Compound; System; Theory; Remark; Result
α-cristobalite SiO2(101) with 4.9 single silanols per nm²; "C atom (in C8H17N2Ni; bonded to H, N and 2 C; C-N 1.46 Å, C-C 1.52 to 1.53 Å) of the adsorbed product of the step O-H* + Ni(iPr-amd)2 → O-Ni(iPr-amd)* + HiPr-amd (iPr-amd = N,N'-diisopropylacetamidinato), coverage 0.61 per nm²"; PBEsol ΔSCF on r²SCAN+rVV10 geometries; "not checked against measurements; the product may have lower forms"; core-level C 1s binding-energy shift (relative to C bonded to 4 H in gaseous CH4) 1.02 eV
fluorinated (001)-oriented m-HfO2 slab with 7.6 bridge-bonded F atoms per nm²; "C atom (bonded to 3 H and Si; one of 3 alike) of intact adsorbed SiMe3Cl, at a coverage of 0.95/nm²"; HSE06 ΔSCF on r²SCAN+rVV10 geometries; "not checked against measurements; one of several forms of this termination; the surface is metastable, as it has a lower form; at best metastable, as a reacted form is lower"; core-level C 1s binding-energy shift (relative to C bonded to 3 H and Si in gaseous SiMe3Cl) -0.16 eV